{"compound": "cubic diamond (carbon)", "system": "substitutional Mg impurity, charge state +1, 3 unpaired electrons, free-carrier scattering neglected", "method": "HSE06 (partly with r2SCAN force constants) + T-matrix and Boltzmann transport", "remark": "the same calculation in r2SCAN missed its lab check on dopants that give free carriers; leaves out scattering by the defect's spin or reorientation; from a small supercell, whose images affect the defect strongly", "κ_lat(300 K) at a defect concentration of 1×10¹⁷ cm⁻³ [W/m-K]": 2590, "phononic thermal conductivity at 300 K with 1 × 10¹⁸ defects per cubic centimeter [W/m-K]": 2430, "κ_L at 300 K with 1 × 10¹⁹ defects/cm³ [W/m-K]": 1750, "lattice thermal conductivity (LTC) with 1 × 10^20 defects/cm^3 at T = 300 K [W/m-K]": 678}